First-principles data

DD-PBE0 on HSE06 geometries run on ordered Hf0.5Zr0.5O2 (#7), Cu_{Hf}, polar orthorhombic phase, Hf and Zr in alternate (001) planes, charge -2, spin 1/2, about C1 symmetry, nucleus: O with 1 Cu at 1.99 Å, 1 Hf at 2.08 Å and 1 Zr at 2.09 Å, 1.99 Å from the atom with the most spin, mean of 2 alike (remark: the sign means little, as η is near 1) finished: nuclear quadrupole coupling constant of ¹⁷O = -2.62 MHz
r²SCAN on HSE06 geometries run on α-quartz silica, H_{i}-B_{Si} associate, charge -1, spin 1/2, about C1 symmetry, nucleus: O with 2 Si at 1.60 to 1.61 Å, 2.38 Å from the atom with the most spin (remark: this charge is never the stable one) finished: nuclear quadrupole coupling constant of ¹⁷O = -5.36 MHz, net unpaired spin inside the atomic Voronoi polyhedron = 0.022 electrons
r²SCAN on HSE06 geometries run on bixbyite indium(III) oxide, Ni_{In}, charge 0, spin 1/2, on the In site with 6 O at a mean 2.18 Å, about Ci symmetry, nucleus: O with 3 In at 2.11 to 2.17 Å and 1 Ni at 2.18 Å, 2.18 Å from the atom with the most spin, mean of 2 alike finished: nuclear quadrupole coupling constant of ¹⁷O = 1.29 MHz, net unpaired spin inside the atomic Voronoi polyhedron = 0.087 electrons
r²SCAN on HSE06 geometries run on monoclinic hafnia, v_{Hf}-Si_{Hf} associate, charge -3, spin 1/2, about C1 symmetry, nucleus: O with 3 Hf at 2.05 to 2.15 Å, 2.56 Å from the atom with the most spin finished: nuclear quadrupole coupling constant of ¹⁷O = -1.14 MHz, net unpaired spin inside the atomic Voronoi polyhedron = 0.086 electrons
r²SCAN on HSE06 geometries run on monoclinic zirconium dioxide, Cu_{Zr}, charge -2, spin 1/2, about C1 symmetry, nucleus: O with 1 Cu at 1.94 Å and 2 Zr at 2.01 to 2.11 Å, 1.94 Å from the atom with the most spin finished: nuclear quadrupole coupling constant of ¹⁷O = -2.40 MHz, net unpaired spin inside the atomic Voronoi polyhedron = 0.084 electrons
DD-PBE0 on HSE06 geometries run on IGZO (#10), v_{In}, Ga and Zn ordered in rows, charge 0, spin 1/2, on the In site with 6 O at a mean 2.19 Å, about C1 symmetry, nucleus: O with 1 O at 1.31 Å and 1 In at 2.41 Å, part of the defect and with the most spin (remark: the state is in doubt; the sign means little, as η is near 1) finished: nuclear quadrupole coupling constant of ¹⁷O = -14.0 MHz
r²SCAN on HSE06 geometries run on α-aluminum oxide (#167), v_{O}-Si_{Al} associate, charge -2, spin 1/2, about C1 symmetry, nucleus: O with 4 Al at 1.85 to 1.97 Å, 2.96 Å from the atom with the most spin finished: nuclear quadrupole coupling constant of ¹⁷O = 1.80 MHz, net unpaired spin inside the atomic Voronoi polyhedron = 0.035 electrons
DFT-HSE06 run on zinc oxide, Cu_{Zn}, charge +1, spin 1, about C1 symmetry, nucleus: O with 1 Cu at 1.91 Å and 3 Zn at 1.99 to 2.02 Å, 1.91 Å from the atom with the most spin (remark: the sign means little, as η is near 1) finished: nuclear quadrupole coupling constant of ¹⁷O = -1.17 MHz, η_EFG = 1
r²SCAN on HSE06 geometries run on magnesium oxide, v_{Mg}, charge +1, spin 3/2, about C2v symmetry, nucleus: O with 5 Mg at 2.12 to 2.23 Å, with the most spin, mean of 2 alike (remark: HSE06, which gave the structure, may spread the hole too far) finished: nuclear quadrupole coupling constant of ¹⁷O = -11.0 MHz, net unpaired spin inside the atomic Voronoi polyhedron = 0.617 electrons
r²SCAN on HSE06 geometries run on A-type lanthana, F_{O}, charge 0, spin 1/2, on the O site with 6 La at a mean 2.73 Å, about C3v symmetry, nucleus: O with 4 La at 2.33 to 2.46 Å, 2.46 Å from the atom with the most spin, mean of 3 alike (remark: this charge is never the stable one; the defect's images may have set the spin's place; the sign means little, as η is near 1) finished: nuclear quadrupole coupling constant of ¹⁷O = 0.95 MHz
r²SCAN on HSE06 geometries run on monoclinic gallium(III) oxide, Co_{Ga}, charge -1, spin 3/2, on the Ga site with 6 O at a mean 2.00 Å, about Cs symmetry, nucleus: O with 2 Ga at 1.81 Å and 1 Co at 2.00 Å, 2.0 Å from the atom with the most spin finished: nuclear quadrupole coupling constant of ¹⁷O = 5.68 MHz, net unpaired spin inside the atomic Voronoi polyhedron = 0.056 electrons